DFT results

- tetragonal yttrium palladium silicide (YPd2Si2) (space group I4/mmm): DFT-PBEsol B0 145 GPa
- trigonal scandium oxide (Sc2O) (space group P-3m1): DFT-r2SCAN B0 112 GPa